Calculated properties

Within r2SCAN meta-GGA, an O atom (bonded to 3 In and 1 Zn; 3.57 Å from the defect) at interstitial H (charge +1; as a hydroxyl; nearest metals In at 2.5 Å, In at 2.5 Å, In at 2.8 Å, In at 3.0 Å and In at 3.3 Å) in amorphous mixed oxide of indium, gallium and zinc in the atomic proportions 4:1:1 (remark: such values missed their lab check; a learned potential made the glass) is found to have a quadrupole coupling C_Q of ¹⁷O of -2.32 MHz and a field-gradient asymmetry η of 0.10. gaseous As(NH2)2 (name: diamidoarsenic) was studied in binary-encounter-Bethe (BEB) theory on G0W0 levels//ωB97X-D3(BJ) (remark: not checked against measurements), where its electron energy at the peak of the ionization cross section equals 68 eV. Within r2SCAN meta-GGA, a Si dangling bond (backed by one Ge, one O and one Si) with added NH2 near the interface of HfO2/SiO2 on Si0.5Ge0.5(001) strained to Si (0.6 Å into the Si₀.₅Ge₀.₅ from interface 1, its upper (001) face against SiO₂) (remark: one site in one model; shallow levels aren't counted; a lower structure may be missing) is found to have a stable charge across the gap of Si0.5Ge0.5 of 0.00 e. AlH(CH₃)₂* → Al(CH₃)₂* + H* on Al/Co-terminated CoAl(110) with 6.6 preadsorbed CH₃ per nm² (cell cross-section 0.91 nm^2) was studied in r²SCAN+rVV10//rev-vdW-DF2 (remark: the same calculation in rev-vdW-DF2 missed its lab check on clean surfaces' barriers; the slab's lower magnetic state isn't used), where its energy of the transition state relative to the gas-phase reactant equals -1.88 eV and its energy of the transition state less that on the clean surface, both relative to the gas equals 0.94 eV. The vacancy-F pair (V(Ge)–Fᵢ) in germanium-I (minimum-energy configuration at every charge state) was studied in HSE06 hybrid DFT (remark: the spin is unsure), where its lowest principal value of the elastic dipole (positive if it expands the crystal) (charge -1, Fermi level at the valence band top) equals -4.9 eV, its middle principal value of the elastic dipole (positive if it expands the crystal) (charge -1, Fermi level at the valence band top) equals -4.4 eV and its highest principal value of the elastic dipole (positive if it expands the crystal) (charge -1, Fermi level at the valence band top) equals 6.9 eV. an O vacancy in the interfacial region between Al₂O₃ and the As-terminated GaAs(001) substrate (2.5 Å into amorphous Al₂O₃ from interface 1, the upper As-terminated GaAs(001) face against Al₂O₃, site bonded to 3 Al) was studied in r2SCAN meta-GGA (remark: one site in one model; shallow levels aren't counted), where its stable charge across the gap of GaAs equals 0.00 e. The O-Sn pair (O(C)–Sn(C)) in cubic diamond (carbon) (charge +1, spin 1/2, about Cs symmetry, nucleus: C with 4 C at 1.51 to 1.56 Å, 1.51 Å from the atom with the most spin) was studied in HSE06 hybrid DFT, where its isotropic ¹³C hyperfine coupling a equals -19.9 MHz, its axial ¹³C hyperfine coupling b (A∥ = a + 2b) equals -0.73 MHz, its net spin on the atom (in its Voronoi cell) equals -0.009 electrons, its net s spin on the atom (in its PAW sphere) equals -0.003 electrons and its net p spin on the atom (in its PAW sphere) equals -0.015 electrons. 4H-SiC (P63mc) doped with titanium to 1.3×10²¹ cm⁻³ (2.78% of the carbon sites) (neutral dopant in a periodic supercell, quasi-cubic site with 4 Si neighbors, undoped r2SCAN lattice parameters, C_s site symmetry, without SOC) was studied in TASK on r²SCAN geometries (remark: not checked against measurements), where its shift of the valence band edge on doping (aligned at the host's cores) equals -0.152 eV, its spectral weight kept by the valence band edge equals 83 % and its share of the valence band edge on Ti equals 1.9 %. An In atom (neighbours O at 2.13, 2.15, 2.16, 2.19, 2.20 and 2.26 Å; nearest metal Zn at 2.90 Å; 5.13 Å from the defect) at an O vacancy with one H 3.8 Å away (charge 0; as H on metal; the missing O was bonded to 1 In and 2 Ga; the metals nearest to the vacant site are In at 1.5 Å, Ga at 1.8 Å, Zn at 2.3 Å, Ga at 2.8 Å and Zn at 3.7 Å) in amorphous mixed oxide of indium, gallium and zinc in the atomic proportions 1:2:1 was studied in LAK on r²SCAN geometries (remark: not checked against measurements; a learned potential made the glass; the isotropic part lacks core polarization; this form is never the stable one in HSE06), where its isotropic ¹¹⁵In hyperfine coupling equals 40.4 MHz, its principal ¹¹⁵In hyperfine value (smallest in size) equals 37.6 MHz, its principal ¹¹⁵In hyperfine value (middle in size) equals 37.7 MHz and its principal ¹¹⁵In hyperfine value (largest in size) equals 45.8 MHz. Within r²SCAN+rVV10, SiMe3(NMe2) adsorbed on chlorinated α-Al2O3(0001), with 5.1 terminal Cl and 5.1 bridging OH per nm² (undissociated, 0.73 molecules/nm²) is found to have a net Bader charge on the adsorbate of 0.01 e and a vacuum level shift on adsorption of -0.08 eV. Within r2SCAN meta-GGA, an O atom (bonded to 3 Ga; 3.32 Å from the defect) at interstitial H (charge +1; as a hydroxyl; nearest metals Ga at 2.4 Å, Ga at 2.5 Å, Ga at 2.6 Å, Ga at 2.8 Å and Ga at 3.1 Å) in a-In-Ga-O (cation ratio In:Ga = 1:5) (remark: not checked against measurements; a learned potential made the glass; includes a lasting rearrangement of the glass; without the cell's charged background, about 0.2 eV higher per unit of positive charge; with the core hole its sign may differ) is found to have an initial-state O 1s binding-energy shift (relative to its element's mean in the defect-free film) of 0.00 eV and an initial-state O 1s binding-energy shift (relative to the same atom without the defect) of 0.02 eV. Within LDA on r²SCAN+rVV10 geometries, a freestanding (100)-oriented ZrO₂ thin film 6 cation layers thick, cut from the ferroelectric orthorhombic Pca2_1 phase (polarization axis c, 1×2 in-plane supercell, no surface passivation, 2 Zr replaced by In plus 1 O vacancy per 51 Å², substitution one cation layer below the outermost) (remark: the same calculation in r2SCAN+rVV10 missed its lab check; the doped film is only metastable with the dopants in the middle; includes a rearrangement of a face with the dopants in the middle) is found to have a segregation energy from the film's middle (negative if favorable) of -0.227 eV per In. Within r2SCAN meta-GGA, Ca migration by the vacancy mechanism in TiB2 (P6/mmm) (on Ti's site, paired with a vacancy of Ti) is found to have a Bader charge of Ca (in the lowest state) of 1.14 e, a magnetic moment of Ca (in the lowest state) of 0 μB, a relaxation volume (in the lowest state) of 6.5 Å³, a shortest Ca-B distance (in the lowest state) of 2.43 Å and a shortest Ca-Ti distance (in the lowest state) of 3.03 Å. Within PBEsol on r²SCAN geometries, vacancy-assisted In migration in cubic hafnium nitride (HfN) (Fm-3m) (N sublattice, paired with V_N, rich limits at the elemental references or the onset of spontaneous vacancy formation, other compounds not considered) (remark: the same calculation in r2SCAN missed its lab check; diffusion in real samples may be far faster) is found to have an activation energy of diffusion with equilibrium vacancies (Hf-rich) of 3.00 eV and an activation energy of diffusion with equilibrium vacancies (N-rich) of 4.90 eV. Within HSE06 hybrid DFT, an O vacancy in the interfacial region between Al₂O₃ and the In-terminated InAs(001) substrate (4.5 Å into the amorphous Al2O3 from interface 2, the lower cation-terminated (001) face of InAs against Al2O3, at a site bonded to 3 Al, Fermi level at the VBM of InAs, against O2 molecules) (remark: one site in one model; includes a wider rearrangement of the stack; a nearby site is lower; a lower state of another sort isn't counted; a lower structure may be missing; not checked against measurements) is found to have a formation energy (charge +2) of 2.72 eV. An ordered monolayer of the sulfonic acid C4H10O3S (R-SO3H → RSO3* + ½ H2, R = butyl) on pristine (110) face of NiAl was studied in optB88-vdW on rev-vdW-DF2 geometries (remark: this kind of calculation missed its lab check), where its packing density with the lowest energy per molecule (out of 3.46 and 4.33) equals 3.46 molecules/nm². Within r²SCAN+rVV10, the band of the antisymmetric deformation of CH3 bonded to Si (6 modes per cell) at the reacting site before the step O-SiMe3* + SiH(NMe2)3 → O-SiH(NMe2)2* + SiMe3(NMe2) (earlier: SiMe3(NMe2) binds at O-H and loses NMe2 as HNMe2) on OH-terminated α-cristobalite SiO₂(101) with 4.9 single Si-OH groups per nm² (supercell cross-section 1.6 nm²) (remark: such values missed their lab check in r2SCAN+rVV10) is found to have a harmonic wavenumber of the band's lowest mode of 1434 cm-1, a harmonic wavenumber of the band's highest mode of 1465 cm-1, a harmonic wavenumber (as seen by a field normal to the surface) of 1460 cm-1 and a harmonic wavenumber (as seen by a field parallel to the surface) of 1449 cm-1. Within DFT (PBEsol), an isolated Nb atom on a single MoSe₂ layer (non-reacted adsorption configuration) (remark: the same calculation in r2SCAN+rVV10 missed its lab check; the program warned about an electronic state) is found to have a binding energy against the free atom (positive if bound) of 2.69 eV. the reaction Ti(CH2)(CH3)Cp2* → Ti(CH3)Cp2* + CH2* on Si/Ti-terminated Ti5Si3(0001) was studied in RPBE//rev-vdW-DF2 (remark: a bond is so stretched that an adsorbate may be little more than its pieces; the program warned about an electronic state; an adsorbate's ring lies on the surface, and has nearly left its metal; the barrier may be far too high, as the path may not begin at the reactant's lowest pose), where its activation barrier from the adsorbed reactant equals 0.31 eV. Within DFT (PBEsol), B hopping between interstitial positions in zincblende zinc sulphide (F-43m) (path: the lowest for long-range travel, charge -1) (remark: not checked against measurements) is found to have a migration barrier of 0.61 eV. Within r2SCAN meta-GGA, an In atom (bonded to 5 O at 2.04 to 2.23 Å) in non-crystalline In₂O₃ (melt-quench model no. 5, without defects) (remark: such values missed their lab check, which had only other elements; a learned potential made the glass) is found to have a quadrupole coupling C_Q of ¹¹⁵In of 232 MHz and a field-gradient asymmetry η of 0.76. Within r²SCAN with half a core hole, an O atom (neighbours Ga at 1.84 Å (which has 4 O), Zn at 2.11 Å (5 O), In at 2.18 Å (6 O), In at 2.20 Å (6 O)) in amorphous mixed oxide of indium, gallium and zinc in the atomic proportions 3:2:1 (melt-quench model no. 5, without defects, 1 eV smearing, energy calibration from the experimental ZnO peak position) (remark: such values missed their lab check; a learned potential made the glass) is found to have an onset of the O K-edge absorption (where the cross-section reaches 0.25 Mb) of 532.15 eV, a centroid of the O K-edge absorption (over 528 to 548 eV) of 538.78 eV, a peak energy of the O K-edge absorption (1st of 3 peaks) of 536.6 eV, a peak energy of the O K-edge absorption (2nd of 3 peaks) of 541.3 eV and a peak energy of the O K-edge absorption (3rd of 3 peaks) of 545.1 eV. Within optB88-vdW//rev-vdW-DF2, SiH₃Cl/Si-terminated CoSi₂(111) with an Co precoverage of 5.4 nm⁻² (cell cross-section 1.12 nm^2) (remark: the same calculation in rev-vdW-DF2 missed its lab check on clean surfaces; an adsorbed state may be short-lived; it may split as it lands) is found to have an adsorption energy (negative if bound) of -2.20 eV. A surface O atom (bonded to O and 2 Ti; 1.8 Å below the adsorbate-free surface's top heavy atom; one of 2 alike) beside reacted XeF2 (split into Xe (with no bond to the surface) and 2 × F (on Ti)) on bare anatase TiO2(101) (coverage 0.86 per nm²) was studied in r²SCAN+rVV10 (remark: other products may be lower), where its bond length O-O equals 1.50 Å, its shortest bond length O-Ti equals 2.02 Å and its longest bond length O-Ti equals 2.05 Å.